Cs2Nd2PaS6 [C2/m, no. 12]; r2SCAN+rVV10 shifted to the HSE06 gap; refractive index (589 nm, nearly ⊥ ab plane) 2.04; real part of the refractive index at 589 nm with the electric field 9° off the a axis 2.35; refractive index nb at 589 nm 2.58
NaLiS [P4/nmm, no. 129]; r2SCAN shifted to the HSE06 gap; refractive index at 589 nm (E ⊥ c) 1.99; nc(589 nm) 2.01
Ag2ZrS3 [Cc, no. 9]; r2SCAN shifted to the HSE06 gap; real part of the refractive index at 589 nm with the electric field 22° off the a axis 3.37; n at 589 nm along the indicatrix axis 48° from the crystallographic c axis 3.51; refractive index nb at 589 nm 3.94
C14H12CdN6O2S2 [P2_1/c, no. 14]; r2SCAN+rVV10 shifted to the HSE06 gap; n at 589 nm along the indicatrix axis 42° from the crystallographic c axis 1.66; refractive index nb at 589 nm 1.99; real part of the refractive index at 589 nm with the electric field 21° off the a axis 1.99
Li2NpMoO6 [R3, no. 146]; r2SCAN shifted to the HSE06 gap; refractive index at 589 nm (E ⊥ c) 2.66; nc(589 nm) 2.71
Cr2VS4 [C2/m, no. 12]; r2SCAN shifted to the HSE06 gap; n at 589 nm along the indicatrix axis 22° from the crystallographic c axis 3.83; n (λ = 589 nm, E at 22° to b) 4.13; RI at 589 nm (almost normal to the bc plane) 4.52
LiNbO3-type MnSnO3; r2SCAN+U shifted to the HSE06 gap; refractive index at 589 nm (E ⊥ c) 2.14; nc(589 nm) 2.03
CaBi2O4 [Cm, no. 8]; r2SCAN shifted to the HSE06 gap + SOC; refractive index nb at 589 nm 2.48; real part of the refractive index at 589 nm with the electric field 42° off the a axis 2.54; n at 589 nm along the indicatrix axis 44° from the crystallographic c axis 2.60